1. AlSbO3 (R3m): DFT-r2SCAN mass per unit volume 5.74 g/cc, E_compound − E_competing phases 139 meV per atom, cohesion energy 5.15 eV/atom
2. Co₂PdS₄ (Fd-3m): DFT-r2SCAN computed energy gap 0.00 eV
3. ScSi₃ (Cmcm): DFT-r2SCAN total magnetic moment per atom 0.00 μB per atom
4. B2 AgCd: DFT-r2SCAN total magnetic moment per atom 0.00 μB per atom
5. Ge₇O₁₆Sn (Pmmm): DFT-HSE06 computed band-gap energy (incl. SOC) 3.54 eV, mass per unit volume 6.35 g/cc, E_compound − E_competing phases 30 meV per atom
6. Fe₂HfMo₆O₂₄Tl₂ (P-1): r²SCAN+U computed min. direct gap 2.95 eV
7. Al₄FeMn₃ (P4/mmm): DFT-r2SCAN G 77 GPa, Young modulus 187 GPa
8. Pd₃S₄Sm (Pm-3n), neutral point defect Va_S: DFT-r2SCAN (remark: 4f moments left out) M_tot(with vacancy) − M_tot(pristine) 0.00 μ_B
9. AlGd₃O (Pm-3m), (110) slab: r²SCAN+rVV10 work function 2.83 eV
10. AsSb₃Te₆ (P2₁/m), point defect Clᵢ: the study of a defect (r²SCAN+rVV10, against HSE06's band edges) ΔH_f of the defect at E_F = E_VBM + E_g/2 in its most favorable growth limit 0.73 eV, midgap interstitial formation energy E_form relative to the elemental phase -0.62 eV
11. Ni₃Ta₂ (I4/mmm), (105) slab: DFT-r2SCAN surface formation energy 2.59 J/m²
12. Nb₂Pd₃Se₈ (Pbam): DFT-r2SCAN total magnetic moment per atom 0.00 μB per atom
13. Sc4FeAl3 (P4/mmm): DFT-r2SCAN G 34 GPa, Young modulus 89 GPa
14. AlCo₄Fe₃ (P4/mmm), (113) slab: DFT-r2SCAN surface formation energy 2.80 J/m²
15. GeLuRh (Pnma): DFT-r2SCAN B_0 138 GPa
16. MnRhSi (Pnma): DFT-r2SCAN mass per unit volume 7.40 g/cc, E_compound − E_competing phases -86 meV per atom, cohesion energy 5.17 eV/atom, Fermi-level density of states 0.27 per eV per atom